Computed values

| Formula | Symmetry | System | Method | TC^MFA (disordered spins) [K] |
|---|---|---|---|---|
| NiAs-type MnSb | P63/mmc | transition: Curie | r2SCAN disordered spins | 885 |
| B2 MnNi | Pm-3m | transition: Curie | r2SCAN disordered spins | 2076 |